| compound | space group | system | functional | remark | result | measured |
|---|---|---|---|---|---|---|
| Co3Li3O8Ru | No. 166 | - | PBE+U | - | formation enthalpy -1.6 eV/atom | - |
| AlGa2O6Sc | No. 1 | +1% biaxial strain in the (100) plane | DFT (r2SCAN) | - | volume per atom 11 Å3/atom | - |
| CrB-type nickel monoboride | - | +1.5% uniaxial strain along [001] | DFT (PBEsol) | without LO-TO splitting | maximum zone-center phonon frequency (no LO-TO splitting) 760 cm^-1 | - |
| CN4V5 | No. 87 | - | PET-OMat-S (machine-learned potential) | - | elastic stiffness constant C44 139.1 GPa; ν_VRH 0.291; longitudinal sound velocity v_l (polycrystalline) 8.961 km/s; isotropic aggregate V_S 4.868 km/s; Debye temperature from elastic wave velocities 782.5 K | - |
| Ge3Si3N8 | Imm2 | +2.25% uniaxial strain along [100], other dimensions held | GLLB-SC | - | computed lowest direct band-gap energy E_dir 3.587 eV | - |
| CHfN2W2 | No. 156 | at 2 GPa | DFT (r2SCAN) | - | volume per atom 13 Å3/atom | - |
| Ni3Pt | No. 166 | spins ferromagnetic | DFT (PBE) | - | magnetization M 0.6 Bohr magnetons per atom | Ni0.75Pt0.25 (alloy): saturation moment per atom = 0.44 μB |
| Sb2SeTe2 | - | sheet | DFT (LDA) | - | electron effective mass 0.10 m0 | - |